- amorphous InGaZnO4 (cooled at 270 K/ps), Zn atom (bonded to 4 O; 3.18 Å from the defect) at interstitial H (charge -1; as H on metal; nearest metals In at 1.8 Å, In at 1.9 Å, In at 2.6 Å, Zn at 3.2 Å and In at 3.6 Å): r²SCAN (remark: such values missed their lab check; a learned potential made the glass; usually not the lowest form at this charge; the sign means little, as η is near 1) C_Q (e²qQ/h) of ⁶⁷Zn 22.5 MHz, electric-field-gradient (EFG) asymmetry η 0.95